Calculated properties

DFT (PBEsol) predicts that SrMg2Al [P4/mmm] (remark: doubtful) has an average electron speed at the Fermi level of 5.044 10⁵ m/s.

DFT (PBEsol) predicts that B2 HfOs (remark: doubtful) has an average electron speed at the Fermi level of 6.961 10⁵ m/s.

DFT (PBE) gives PdGe [Pmma] (remark: doubtful) an average electron speed at the Fermi level of 6.361 10⁵ m/s.

r2SCAN+rVV10 predicts that L11 NiCu [R-3m] (at 3 GPa) has an average electron speed at the Fermi level of 4.024 10⁵ m/s and a highest spin moment of any atom of 0.271 μB.

PBE+D3 predicts that CuInO2 [P4mm] (remark: doubtful) has an average electron speed at the Fermi level of 5.729 10⁵ m/s.

DFT-LDA gives half-Heusler MnCoSb [F-43m] an average electron speed at the Fermi level of 1.631 10⁵ m/s and a highest spin moment of any atom of 2.802 μB.

r2SCAN meta-GGA predicts that AgAl [R-3m] (started as CuPt type) (remark: doubtful) has an average electron speed at the Fermi level of 9.648 10⁵ m/s.

DFT (PBE) gives CsCl-type IrAl an average electron speed at the Fermi level of 3.933 10⁵ m/s, a direction-averaged ω_p of 4.357 eV and a product of resistivity and electron mean free path, averaged over directions of 23.19 10⁻¹⁶ Ω m².

DFT (PBEsol) predicts that CrFeSeTe [P3m1] has an average electron speed at the Fermi level of 3.004 10⁵ m/s and a highest spin moment of any atom of 2.837 μB.

PBE+rVV10L gives NiAs-type MoN [P63/mmc] (remark: doubtful) an average electron speed at the Fermi level of 3.561 10⁵ m/s.

DFT (PBE) gives L12 Pd3Au (-2% (110) biaxial strain) (remark: doubtful) an average electron speed at the Fermi level of 2.552 10⁵ m/s.

r2SCAN meta-GGA gives PdRh3 [Pm-3m] (remark: doubtful) an average electron speed at the Fermi level of 3.252 10⁵ m/s.